Calculated properties

Crystal  Symmetry  Theory  Result
tetragonal NbNiRhZn  I-4m2, #119  DFT (r2SCAN)  mean atoms-in-molecules (AIM) charge on Nb 1.27 e; mean atoms-in-molecules (AIM) charge on Ni -0.39 e; mean atoms-in-molecules (AIM) charge on Rh -0.94 e; mean atoms-in-molecules (AIM) charge on Zn 0.06 e
orthorhombic PtAu<sub>2</sub>Zn<sub>2</sub>  Cmmm, #65  DFT (r2SCAN)  mean atoms-in-molecules (AIM) charge on Pt -0.70 e; mean atoms-in-molecules (AIM) charge on Au -0.31 e; mean atoms-in-molecules (AIM) charge on Zn 0.66 e
tetragonal Sc<sub>2</sub>TaIr<sub>9</sub>  P4/mmm, #123  DFT (r2SCAN)  mean atoms-in-molecules (AIM) charge on Sc 1.64 e; mean atoms-in-molecules (AIM) charge on Ta 1.80 e; mean atoms-in-molecules (AIM) charge on Ir -0.56 e
CsCl-type LaCd  -  DFT (r2SCAN)  mean atoms-in-molecules (AIM) charge on La 1.14 e; mean atoms-in-molecules (AIM) charge on Cd -1.14 e